Computed values

When NiSn(BO3)2 (space group R-3) is calculated with hybrid DFT (HSE06), the calculated band gap is 5.29 eV.